Simulation summary

Compound & Space group & Functional & Result & measured \\
\hline
OsRbO₄ & Pbcn, no. 60 & r2SCAN+rVV10 & crystallographic density D_x 4.91 g/cc; energy of cohesion 4.85 eV atom⁻¹ & - \\
Rh2W3O12 & Pbcn & r2SCAN+U & crystallographic density D_x 5.65 g/cc; signed distance to the hull of all other phases (positive above) 84 meV atom⁻¹ & - \\
CuF₃ & R3̄c, no. 167 & r²SCAN & crystallographic density D_x 4.53 g/cc; signed distance to the hull of all other phases (positive above) -153 meV atom⁻¹; energy of cohesion 3.30 eV atom⁻¹ & - \\
Sc₂Ge & Pnma, no. 62 & r²SCAN & crystallographic density D_x 4.46 g/cc; signed distance to the hull of all other phases (positive above) 81 meV atom⁻¹; energy of cohesion 4.71 eV atom⁻¹; electronic density of states at the Fermi level N(E_F) 0.42 per eV per atom & - \\
LiAgAl2S4 & I-4 & r²SCAN & crystallographic density D_x 3.00 g/cc; signed distance to the hull of all other phases (positive above) 0 meV atom⁻¹; energy of cohesion 4.13 eV atom⁻¹ & - \\
NaTi2Nb2N5 & C2/m & r²SCAN & crystallographic density D_x 6.12 g/cc; signed distance to the hull of all other phases (positive above) 70 meV atom⁻¹; energy of cohesion 6.09 eV atom⁻¹; electronic density of states at the Fermi level N(E_F) 0.27 per eV per atom & - \\
Th₃Ca₂Na₂N₆ & R3̄m, no. 166 & r2SCAN+rVV10 & crystallographic density D_x 7.09 g/cc; signed distance to the hull of all other phases (positive above) 38 meV atom⁻¹; energy of cohesion 5.55 eV atom⁻¹ & - \\
InBrF₂ & Cc, no. 9 & r2SCAN+rVV10 & crystallographic density D_x 5.23 g/cc; signed distance to the hull of all other phases (positive above) 92 meV atom⁻¹; energy of cohesion 3.59 eV atom⁻¹ & - \\
CaPd4Al & P4/mmm & r²SCAN & crystallographic density D_x 8.45 g/cc; signed distance to the hull of all other phases (positive above) 34 meV atom⁻¹; energy of cohesion 4.42 eV atom⁻¹; electronic density of states at the Fermi level N(E_F) 0.40 per eV per atom & - \\
Hf4PbB7 & P-6m2 & r²SCAN & crystallographic density D_x 11.56 g/cc; signed distance to the hull of all other phases (positive above) 31 meV atom⁻¹; energy of cohesion 6.89 eV atom⁻¹; electronic density of states at the Fermi level N(E_F) 0.17 per eV per atom & - \\
Y₅Si₄ & Pnma, no. 62 & LDA & crystallographic density D_x 4.68 g/cc; signed distance to the hull of all other phases (positive above) 20 meV atom⁻¹; electronic density of states at the Fermi level N(E_F) 1.03 per eV per atom & Y5Si4 (phase not stated): density 4.51 g/cm³ (X-ray) \\
AlReO4 & C2/m & r²SCAN & crystallographic density D_x 7.90 g/cc; signed distance to the hull of all other phases (positive above) 2 meV atom⁻¹; energy of cohesion 6.13 eV atom⁻¹; electronic density of states at the Fermi level N(E_F) 0.17 per eV per atom & - \\